AlSb (P42/mnm), (100) surface, 7.5 Å film by PBEsol+D3(BJ) → IP 4.49 eV; vs expt.: AlSb (phase not stated): ionisation energy = 5.22 eV (photothreshold)
Ga₂NP (Cm), neutral Li interstitial, 24-atom simulation cell by HSE06 hybrid DFT → calculated width of the largest electronic gap close to E_F 0.632 eV, calculated E_LUMO − E_HOMO 0.000 eV